At the DFT (r2SCAN) level, CrTeO6 in P4/mmm, No. 123 shows an average DOS within approximately ±0.2 eV of the Fermi level of 0.234 states/eV per atom.